r2SCAN+U+rVV10 run on Fr7Fe2Cl11 [C2/m] finished: mass density = 5.21 g/cm3
DFT (r2SCAN) run on monoclinic PtRhO₃F [No. 6] finished: mass density = 9.23 g/cm3, decomposition energy (negative if stable) = 73 meV atom⁻¹, cohesive energy per atom = 4.34 eV/atom
DFT (r2SCAN) run on vacancy-ordered double perovskite cesium titanium(IV) iodide finished: mass density = 4.53 g/cm3, decomposition energy (negative if stable) = -44 meV atom⁻¹, cohesive energy per atom = 2.83 eV/atom
r2SCAN+rVV10 run on IrO3 [Pnma] finished: mass density = 9.39 g/cm3, decomposition energy (negative if stable) = 136 meV atom⁻¹, cohesive energy per atom = 4.66 eV/atom, density of states at the Fermi level = 0.52 per eV per atom
DFT (r2SCAN) run on monoclinic ordered Ba₀.₅Ca₀.₅B₂O₄ [No. 5] finished: mass density = 3.31 g/cm3, decomposition energy (negative if stable) = 41 meV atom⁻¹, cohesive energy per atom = 6.57 eV/atom
DFT (PBE) run on Fe2ZnN [P63/mmc] finished: mass density = 7.51 g/cm3, decomposition energy (negative if stable) = 82 meV atom⁻¹, cohesive energy per atom = 4.08 eV/atom, density of states at the Fermi level = 0.36 per eV per atom
r2SCAN+rVV10 run on Cs2PbO3 [Cmcm] finished: mass density = 6.53 g/cm3, decomposition energy (negative if stable) = -70 meV atom⁻¹, cohesive energy per atom = 3.63 eV/atom
r2SCAN+rVV10 run on orthorhombic ordered RbNa₀.₅Li₀.₅Te [No. 49] finished: mass density = 3.68 g/cm3, decomposition energy (negative if stable) = 8 meV atom⁻¹, cohesive energy per atom = 2.79 eV/atom
DFT (r2SCAN) run on orthorhombic RhSbO₄ [No. 65], no spin finished: mass density = 7.18 g/cm3, cohesive energy per atom = 4.50 eV/atom, density of states at the Fermi level = 0.057 per eV per atom
DFT (r2SCAN) run on tetragonal Lu₂Pt₂In [No. 127] finished: mass density = 13.63 g/cm3, decomposition energy (negative if stable) = 24 meV atom⁻¹, cohesive energy per atom = 5.66 eV/atom, density of states at the Fermi level = 0.52 per eV per atom
DFT (r2SCAN) run on orthorhombic Ba₄Ir₅Cd [No. 47] finished: mass density = 10.56 g/cm3, cohesive energy per atom = 4.70 eV/atom, density of states at the Fermi level = 0.51 per eV per atom
DFT (r2SCAN) run on NiMn2(BO3)2 [P21212] finished: mass density = 4.39 g/cm3, decomposition energy (negative if stable) = 49 meV atom⁻¹, cohesive energy per atom = 5.78 eV/atom
r2SCAN+U run on TlCrVCl6 [C2/m] finished: mass density = 3.54 g/cm3
DFT (r2SCAN) run on TiAuAl [F-43m] finished: mass density = 8.08 g/cm3, cohesive energy per atom = 4.41 eV/atom
DFT (r2SCAN) run on CaNi12 [I4/mmm] finished: mass density = 8.00 g/cm3, decomposition energy (negative if stable) = 43 meV atom⁻¹, cohesive energy per atom = 4.45 eV/atom, density of states at the Fermi level = 1.21 per eV per atom
DFT (r2SCAN) run on trigonal Rb₂LiAlF₆ [No. 164] finished: mass density = 3.62 g/cm3, decomposition energy (negative if stable) = 24 meV atom⁻¹, cohesive energy per atom = 4.63 eV/atom